When a surface F atom (bonded to 2 Hf, and to Hf of the adsorbate; 2.0 Å below the adsorbate-free surface's top heavy atom) beside intact adsorbed Hf(NMe2)4 on F-terminated amorphous HfO2 (6.7 F nm⁻²) (coverage 0.84 × 10¹⁴ cm⁻²) is calculated with PBEsol ΔSCF on r2SCAN+rVV10 geometries (remark: its lab check passed, but had no case like this; one small patch, and a learned potential made the glass; the surface is metastable, as it has a lower form), the F 1s core ionization energy (relative to the vacuum level of the surface with no adsorbate, calibrated using one experimental peak) is 691.09 eV.

We ran PBEsol ΔSCF on r2SCAN+rVV10 geometries on a surface F atom (bonded to Si of the adsorbate; accepting an H bond from N; 0.9 Å above the adsorbate-free surface's top heavy atom) beside reacted SiH2Cl2 (split into ClFH2Si (with F from the slab, with no bond to the surface) and Cl (on Al)) on AlN(10-10), with one F on each top Al and one H on each top N (coverage 1.08 × 10¹⁴ cm⁻²) (remark: its lab check passed, but had no case like this; other products may be lower) and found that its F 1s core ionization energy (relative to the vacuum level of the surface with no adsorbate, calibrated using one experimental peak) is 692.83 eV.

When an F atom (bonded to Al of the surface; F-surface Al 1.64 Å) of the adsorbed product of the step WF5* → WF4* + F* (earlier: WF6 dissociates at its bond to F) on pristine α-Al2O3(0001) (coverage 0.73 × 10¹⁴ cm⁻²) is calculated with PBEsol ΔSCF on r2SCAN+rVV10 geometries (remark: its lab check passed, but had no case like this; the product may have lower forms), the F 1s core ionization energy (relative to the vacuum level of the surface with no adsorbate, calibrated using one experimental peak) is 689.52 eV.

When an added F atom (bonded to 1 Zn at 2.09 Å and 2 Hf at 2.19 to 2.52 Å; 0.2 Å into the amorphous HfO2 from the interface) at an O vacancy with added 2 F (charge 0; 1.4 Å into the amorphous HfO2 from the interface) in a stack of amorphous HfO2 on amorphous InGa3Zn2O8 is calculated with r2SCAN ΔSCF on HSE06 geometries (remark: atoms' shifts narrowly missed their lab check; one small model of the interface; includes a wider rearrangement of the stack), the core-level F 1s binding energy (on a scale that puts the mean O 1s line of the amorphous HfO2 at 531 eV, calibrated to one measured line of each element) is 685.55 eV.

When an F atom (in HF, which has no bond to the surface; bonded to H; donating an H bond to F) of reacted F2 (split into HF (with H from the slab, with no bond to the surface) and F (on Ge)) on 2×1-reconstructed Ge(100) slab with both atoms of every dimer singly H-terminated (coverage 0.78 × 10¹⁴ cm⁻²) is calculated with r2SCAN ΔSCF on r2SCAN+rVV10 geometries (remark: other products may be lower), the F 1s core ionization energy (relative to the vacuum level of the surface with no adsorbate, calibrated using one experimental peak) is 690.65 eV.

We ran r2SCAN ΔSCF on r2SCAN+rVV10 geometries on an F atom (bonded to In of the surface; accepting 2 H bonds from O) of reacted HF (split into F (on In) and H (on O)) on hydroxyl-terminated bixbyite In2O3(111) with 3.4 bridging OH groups per square nanometer (coverage 0.56 × 10¹⁴ cm⁻²) (remark: its lab check passed, but had no case like this; other products may be lower) and found that its F 1s core ionization energy (relative to the vacuum level of the surface with no adsorbate, calibrated using one experimental peak) is 687.82 eV.

When an F atom (bonded to 2 La of the surface) of reacted SF6 (split into F4S (on La) and 2 × F (on La)) on hexagonal La2O3 with a bare (0001) surface (coverage 0.83 × 10¹⁴ cm⁻²) is calculated with PBEsol ΔSCF on r2SCAN+rVV10 geometries (remark: its lab check passed, but had no case like this; other products may be lower; a little less sure, as it converged slowly), the F 1s core ionization energy (relative to the vacuum level of the surface with no adsorbate, calibrated using one experimental peak) is 688.67 eV.

When an F atom (in F5W; bonded to W; accepting 2 H bonds from N; one of 4 alike) of the adsorbed product of the step N-H* + WF6 → N-WF5* + HF on NH/TiN(111) (1 ML, bulk-continuation N sites) (coverage 1.08 × 10¹⁴ cm⁻²) is calculated with PBEsol ΔSCF on r2SCAN+rVV10 geometries (remark: its lab check passed, but had no case like this; an idealized termination; the product may have lower forms), the EB(F 1s) (EF = 0, calibrated to one experimental line) is 684.98 eV.

We ran r2SCAN ΔSCF on r2SCAN+rVV10 geometries on an F atom (in F3S; bonded to S; F-S 1.67 Å) of reacted SF6 (split into F3S (on N), F (on N) and 2 × F (on Ga)) on bare (10-10) face of GaN (coverage 1.01 × 10¹⁴ cm⁻²) (remark: its lab check passed, but had no case like this; other products may be lower) and found that its F 1s core ionization energy (relative to the vacuum level of the surface with no adsorbate, calibrated using one experimental peak) is 689.77 eV.